Calculated properties

When ScVF6 (space group P-31m) is calculated with vdW-DF-cx, the atomic volume is 14.6 Å3/atom.